Simulation summary

thortveitite-type magnesium pyroarsenate [C2/m, monoclinic], (110) slab, 15.5 Å thin film by PBE+D3 -> VBM depth below vacuum 7.25 eV
Mg4ZnO5 [Immm], (001) surface, 22.6 Å film by DFT-PBE -> VBM depth below vacuum 4.63 eV
orthorhombic perovskite sodium magnesium fluoride, (001) slab, 5.3 Å thin film by DFT-PBEsol -> VBM depth below vacuum 7.73 eV
BiSb3Se3Te3 [Cm], sheet, 1 layer by PBEsol+D3 (remark: doubtful) -> VBM depth below vacuum 5.55 eV
WS2, sheet by RPBE -> VBM depth below vacuum 5.60 eV
orthorhombic ZnSiN2 [Pna21], (100) surface, 10.5 Å film by DFT-PBE -> VBM depth below vacuum 5.45 eV
InP (indium phosphide), thin film exposing the (110) face, around 8 angstroms thick, outermost phosphorus swapped out for arsenic by DFT (LDA) -> VBM depth below vacuum 5.03 eV
Sn3S2Se4 [R3], sheet, 2 layers by r2SCAN+rVV10 (remark: doubtful) -> VBM depth below vacuum 6.59 eV
Zn₂SnO₄ (zinc orthostannate) [Pbam, orthorhombic], (010) slab, 9.7 Å thin film by HSE06@PBE -> VBM depth below vacuum 7.60 eV; vs measured: Zn2SnO4 (Fd-3m): ionisation energy = 7.94 eV
SiHfO₄ [P4/nbm, tetragonal], (100) slab, 7.5 Å thin film by DFT-r2SCAN -> VBM depth below vacuum 7.86 eV
CaI2 [Pnnm], (001) surface, 6.8 Å film by PBEsol+D3(BJ) -> VBM depth below vacuum 5.64 eV
Hg₂ZnS₂Se [P3m1, trigonal], (112̄0) slab, 10.4 Å thin film by HSE06+D4 -> VBM depth below vacuum 6.07 eV
AuAgI₂ [R3m, rhombohedral], (112̄0) slab, 4.6 Å thin film by PBE0@PBE -> VBM depth below vacuum 5.94 eV
Sb2S3 [P-3m1], sheet, 2 layers by PBE+D3(BJ) -> VBM depth below vacuum 5.65 eV
Al₂B₃P₅ [Cm, monoclinic], (010) slab, 6.8 Å thin film by PBE+D3 -> VBM depth below vacuum 5.46 eV
Mg2H2O3 [P-3m1], sheet, 2 layers by DFT (LDA) -> VBM depth below vacuum 3.86 eV
AgInTe₂ (silver indium telluride) [I4̄2d, tetragonal], (110) slab, 6.8 Å thin film by DFT-PBE -> VBM depth below vacuum 5.26 eV
Bi3SbSeSTe4, neutral Sb-on-Bi antisite (next to 1 Se and 5 Te) in a sheet, 20-atom cell by DFT-PBEsol (remark: doubtful) -> VBM depth below vacuum 5.17 eV
B₃N₂P [Imm2, orthorhombic], (100) slab, 8.3 Å thin film by DFT-PBE -> VBM depth below vacuum 5.93 eV
In₂AlP₃ [Cc, monoclinic], (010) slab, 10.5 Å thin film by DFT (LDA) -> VBM depth below vacuum 5.49 eV
Mg5Zn2O7 [C2/m], (001) surface, 13.2 Å film by DFT-PBE -> VBM depth below vacuum 4.46 eV
Sn₃S₄Se₂ [C2/m, monoclinic], freestanding sheet, N = 2 layers by vdW-DF-C09 -> VBM depth below vacuum 6.29 eV
ordered Mg₀.₅Zn₀.₅O [Pmc2₁, orthorhombic], (010) slab, 11.2 Å thin film by r2SCAN+rVV10 -> VBM depth below vacuum 5.18 eV
WTiO4 [P21/c], (001) surface, 5.0 Å film by DFT-r2SCAN -> VBM depth below vacuum 4.99 eV